## CaBi2Se4 (R-3m, No. 166)
r²SCAN+rVV10 results
shear modulus: 22.3 GPa
Young's modulus of elasticity: 55.6 GPa
transverse contraction ratio: 0.25
ρ: 6.49 g/cc
bulk modulus B: 34.2 GPa
elastic anisotropy (universal index): 1.2